DFT results

| formula | system | theory | remark | result |
|---|---|---|---|---|
| amorphous In-Zn-O with In:Zn = 1:3 | Zn atom (bonded to 5 O; 3.75 Å from the defect) at interstitial H (charge -1; as H on metal; nearest metals Zn at 1.6 Å, Zn at 1.7 Å, Zn at 2.0 Å, Zn at 2.6 Å and Zn at 3.4 Å) | HSE06 on r2SCAN geometries | such values missed their lab check; a learned potential made the glass; usually not the lowest form at this charge; the sign means little, as η is near 1 | ⁶⁷Zn quadrupolar coupling constant C_Q -17.4 MHz |
| amorphous oxide with a metal composition of In:Ga:Zn = 1:2:1 | O atom (bonded to 2 Ga and 2 Zn; 3.68 Å from the defect) at an O vacancy (charge 0; the missing O was bonded to 2 Ga and 2 Zn; nearest metals Ga at 1.3 Å, Zn at 1.8 Å, Zn at 2.0 Å, Ga at 2.4 Å and Ga at 3.2 Å) | r²SCAN | not checked against measurements; a learned potential made the glass; includes a lasting rearrangement of the glass; with the core hole its sign may differ | ΔEB(O 1s, initial state) with respect to the pristine-film O average 0.47 eV; O 1s binding energy shift in the initial-state approximation, relative to the same atom without the defect -0.09 eV |